Simulation summary

crystal  system  functional  remark  energy relative to AbBcBbA BcCaCcB stacking [meV per unit cell]  interlayer spacing between the facing atomic planes [Å]  electrostatic potential step (vacuum above minus below) [mV]  interlayer shear mode of rigid layers [cm-1]  interlayer breathing mode of rigid layers [cm-1]  electron transfer from the lower layer to the upper [×10¹² cm⁻²]
a bilayer of MoSiGeN4 (N-Si-N-Mo-N-Ge-N from the bottom) on MoSi2N4 in AbBcBbA CaAbAaC stacking  sites lettered from the bottom, anions in capitals, strained to a common lattice  r2SCAN+rVV10  not checked against measurements  0.01  2.991  -724.8  18.1  32.5  2.91